DFT results

r2SCAN+rVV10 gives a 6-atom Ta cluster on β-Si3N4(10-10) with 4.5 NH2 and 4.5 NH per nm² (remark: this method missed its lab check; reactions weren't searched for, so a lower one may exist) an energy of the configuration with broken surface bonds relative to the lowest-energy intact one of -2.58 eV.
HSE06 ΔSCF on r2SCAN geometries predicts that an O atom (neighbours Ga at 1.87 Å (which has 4 O), Zn at 2.01 Å (4 O), Zn at 2.01 Å (3 O), Zn at 2.02 Å (4 O); 2.73 Å from the defect) at interstitial H (charge -1; as H on metal; nearest metals Zn at 1.6 Å, In at 2.6 Å, Zn at 2.7 Å, Ga at 3.1 Å and Zn at 3.1 Å) in amorphous 5:1:6 indium-gallium-zinc oxide (remark: not checked against measurements; a learned potential made the glass; usually not the lowest form at this charge; includes a lasting rearrangement of the glass; without the cell's charged background, about 0.2 eV higher per unit of positive charge) has a core-electron binding energy shift ΔCEBE of O 1s from the O mean in the defect-free film of 0.65 eV.
DFT-r2SCAN gives Sb_Ta in TaSi2 (tantalum disilicide) (space group P6222, hexagonal) a Bader charge on Sb of 0.22 e, a Sb magnetic moment of 0 μB, a relaxation volume of 11.8 Å3, a shortest antimony-silicon distance of 2.69 Å and a shortest antimony-tantalum distance of 3.23 Å.
DD-PBE0 on HSE06 geometries gives Al_Si-N_O in HfSiO4 (hafnium silicate) (space group I41/amd, tetragonal) (charge +1, spin 1/2, about C1 symmetry, nucleus: Si with 4 O at 1.60 to 1.75 Å, 2.55 Å from the atom with the most spin) (remark: this charge is never the stable one; the isotropic part lacks core polarization) an A_iso(²⁹Si) of -25.2 MHz and an anisotropic ²⁹Si hyperfine constant b (A∥ = a + 2b) of -3.14 MHz.